Simulation summary

Crystal & Symmetry & Case & Method & Calculated band gap [eV] \\
\hline
Rh$_2$Ni$_3$ & No. 71 & -1.5% biaxial strain parallel to (100) & r2SCAN+rVV10 & 0.0 \\